DFT-HSE06 predicts that a vacant O site near the interface of SiO2 on the (001) surface of Si0.75Ge0.25 strained to Si (5.7 Å into the amorphous SiO2 from interface 1, total charge 0, reaction: Si-Si + NH3 → Si-NH2 + H-Si) (remark: one path at one site in one model; an end point may not be fully relaxed; may include a change elsewhere in the stack; the path dips below its start; not checked against measurements) has an energy of the initial state relative to the neutral site alone and NH3 in the gas of -0.16 eV.